Simulation summary

1. C11H15N3O4S (space group P-1): r2SCAN+rVV10 shifted to the HSE06 gap n_∞ 1.74, optical dielectric constant 3.02, n(589 nm) 1.79, long-wavelength birefringence 0.174, birefringence (λ = 589 nm) 0.224, Abbe number (ν_d) 15
2. orthorhombic RbH2I (space group Pmmn): r2SCAN+rVV10 shifted to the HSE06 gap energy at which direct absorption first reaches 1 per micrometre 5.74 eV, calculated offset of the absorption onset above the band gap 0.15 eV, energy at which direct absorption first reaches 10 per micrometre 5.99 eV, 589 nm absorption coefficient due to k-conserving transitions 0.00 per μm, η_max of an ideal 0.5 μm thick solar cell (direct transitions only) 0.0 %
3. cubic Fe2La2O7 (space group Fd-3m): r2SCAN+U mean Bader effective charge Q_B of La 2.15 e, mean Bader effective charge Q_B of Fe 1.98 e, mean Bader effective charge Q_B of O -1.18 e
4. rhombohedral Cu4SrP2 (space group R-3m): r2SCAN meta-GGA (remark: metallic, and in good metals electrons carry most of the heat) bulk modulus divided by modulus of rigidity 3.17, longitudinal speed of sound 4.74 km s⁻¹, transverse wave speed c_T 2.23 km s⁻¹, average sound speed v_avg 2.51 km s⁻¹, Debye temperature θ_D 299 K, lower limit of lattice thermal conductivity 0.82 W m⁻¹ K⁻¹
5. tetragonal ordered RhIn0.25Ga0.75 (space group I4/mmm): r2SCAN meta-GGA volume 14.3 Å3/atom
6. tetragonal SnPbSrBr6 (space group P42nm): r2SCAN+rVV10 heat of formation -1.37 eV/atom
7. hexagonal Au5Sc3 (space group P-62m): r2SCAN meta-GGA Sc–Au nearest-neighbor distance 2.80 Å, closest Au–Au contact distance 2.86 Å
8. monoclinic Hf2SbTe2 (space group P21/m): r2SCAN+rVV10 L* value 69, a* (CIELAB colour) -1, CIELAB yellow-blue coordinate b* 3, CIELAB chroma C* 3
9. monoclinic GaPtMg3 (space group P21/c): r2SCAN meta-GGA DOS(E_F) 0.32 per eV per atom
10. tetragonal InSc5Ge2 (space group I4/mcm): r2SCAN meta-GGA imaginary dielectric function ε_2 (interband only) at 3 eV 11, imaginary dielectric function ε_2 (interband only) at 5 eV 8.6
11. monoclinic MnBa5N5 (space group C2/m): HSE06 hybrid DFT maximum absolute local magnetic moment on Mn (atomic-sphere integration) 0.93 μB
12. Cs2Li2HfS4 (space group C2/m): r2SCAN meta-GGA effective mass of electrons 0.59 m0
13. monoclinic Rh3Ba4C5 (space group C2/m): r2SCAN meta-GGA closest C–C contact distance 1.28 Å, Rh–C nearest-neighbor distance 1.96 Å, Ba–C nearest-neighbor distance 2.89 Å
14. tetragonal Ir6TaHf (space group P4/mmm): r2SCAN meta-GGA elastic tensor component C11 620 GPa, elastic tensor component C12 122 GPa, elastic tensor component C13 231 GPa, elastic tensor component C33 519 GPa, elastic tensor component C44 253 GPa, elastic tensor component C66 144 GPa
15. hexagonal Co7V (space group P-6m2): r2SCAN meta-GGA average atomic basin volume of vanadium from Bader analysis 9.2 Å³, average atomic basin volume of cobalt from Bader analysis 11.1 Å³
16. Ag3CrCl7 (space group Cm): HSE06 hybrid DFT calculated electronic band gap 0.00 eV
17. tetragonal Ga3ZnBa2Ge4 (space group P-4m2): r2SCAN meta-GGA volume 22.6 Å3/atom
18. monoclinic ZrAg2Rb2Se2S2 (space group C2): r2SCAN+rVV10 E above hull 33 meV/atom, cohesive energy E_c 3.99 eV/atom, crystal density 4.59 g/cm³
19. Na2CeCu2Se4 (space group C2/m): r2SCAN shifted to the HSE06 gap calculated offset of the absorption onset above the band gap 0.15 eV, energy at which direct absorption first reaches 10 per micrometre 1.83 eV, 589 nm absorption coefficient due to k-conserving transitions 15 per μm, η_max of an ideal 0.5 μm thick solar cell (direct transitions only) 25.4 %
20. trigonal Sc2C (space group P-31m): r2SCAN meta-GGA real part of the dielectric function at 633 nm 0.07, absorptive part ε_2 of the complex permittivity for 633 nm light 16
21. orthorhombic GaY4CSb (space group Cmcm): r2SCAN meta-GGA ρλ along the worst axis 144 ×10⁻¹⁶ Ω m²
22. K2Li2NpTe4 (space group C2/m), 237Np Mössbauer spectrum: r2SCAN+rVV10 Np isomer shift relative to NpAl2 5 mm/s
23. trigonal Pt2ZnO6 (space group P-31m): r2SCAN meta-GGA DOS(E_F) 0.32 per eV per atom
24. Na2NbPN4 (space group I-4): r2SCAN shifted to the HSE06 gap n_∞ 2.19, optical dielectric constant 4.78, n(589 nm) 2.27, long-wavelength birefringence 0.015, birefringence (λ = 589 nm) 0.014, Abbe number (ν_d) 18